| Crystal | Symmetry | Case | Functional | Remark | Result |
|---|---|---|---|---|---|
| antiperovskite Sc3AlC | Pm-3m | - | DFT (LDA) | - | density of states within about 0.2 eV of the Fermi level 0.276 states/eV per atom |
| Mg₂Se₅TeZn₄ | P3m1, trigonal | - | PET-OMat-S (machine-learned potential) | - | volume 26 Å³ per atom |
| GeSc₂Te | P6₃/mmc, hexagonal | - | vdW-DF-cx | - | density of states within about 0.2 eV of the Fermi level 0.219 states/eV per atom |
| GaLi₂Te₄Y | I4̄, tetragonal | - | DFT (LDA) | doubtful | hole mass (harmonic mean over directions) 2.150 m_e |
| TiNiAl4 | Amm2 | - | DFT-PBEsol | - | volume 14 Å³ per atom |
| RbS₂Tl | P6̄m2, hexagonal | - | DFT-PBEsol | - | electron effective mass 0.33 electron masses |
| C₃Ge₅ | R3m, rhombohedral | - | DFT-PBEsol | - | volume 15 Å³ per atom |
| CdHg₅Se₂Te₄ | C2, monoclinic | - | PBE0 | doubtful: it includes the strain energy of another functional's geometry | energy of mixing from Hg3SeTe2 and Cd3SeTe2 in the I-4m2 structure 2.136 meV/atom |
| Br₂ClY | C2/m, monoclinic | - | HSE06+D3 | - | theoretical band gap 5.3 eV |
| NiSi₂Ti₂ | P4/mbm, tetragonal | - | DFT-PBEsol | - | density of states within about 0.2 eV of the Fermi level 0.584 states/eV per atom; shear modulus (Hill average) 109.2 GPa; Young's modulus (Hill average) 270.4 GPa; elastic constant C11 298.4 GPa; elastic constant C12 104.4 GPa; elastic constant C13 123.4 GPa |
| Co2AlSi2 | P-3m1 | +2% biaxial strain in the (0001) plane | DFT-r2SCAN | - | volume 12 Å³ per atom |
| AlB2-type B₂Ti | - | - | DFT-HSE06 | - | density of states within about 0.4 eV of the Fermi level 0.112 states/eV per atom |